Crystal, Space group, Case, Functional, Result
CaO8Ti4, R-3m, "neutral Ti-site vacancy (V_Ti) (site 1 of 2), 26-atom cell", r²SCAN, mean density of states in a window of roughly ±0.4 eV centred on EF 0.540 states/eV per atom
In2SnS, I-42d, "(110) surface, 4.4 Å film", PBEsol, IP 4.80 eV
cubic Laves phase CePt2, -, -, r2SCAN+SOC, mean density of states in a window of roughly ±0.4 eV centred on EF 0.932 states/eV per atom; highest spin moment of any atom 0.948 μ_B; magnitude of the largest atomic orbital magnetic moment 0.192 μ_B
BaO9Sr2V3, P-3m1, -, PBEsol+DMFT, max. long-lived d moment (PM state) 0.418 μ_B; largest instantaneous d-shell magnetic moment 1.585 μ_B; mass enhancement m*/m 1.636